When the etch step (*Ge)3GeH + CF2(g) → (*Ge)2GeH-CF2-*Ge (CF2 inserting into the Ge-Ge back bond) on H/Ge(111) at a coverage of one H on every top-layer Ge atom (periodic slab with a lateral area of 1.25 nm²) is calculated with RPBE//r2SCAN+rVV10 (remark: r2SCAN+rVV10 missed its lab check on barriers), the barrier height ΔE‡ above the adsorbed pre-reaction complex is 0.84 eV, the saddle-point energy relative to the separated-reactant asymptote is 0.95 eV, the reverse barrier height is 1.02 eV and the overall forward barrier (maximum energy rise between any two states in reaction order) is 0.95 eV.